{"compound": "SrBaAsCl", "space_group": "R3m", "method": "DFT-r2SCAN", "calculated band-gap energy [eV]": 1.53}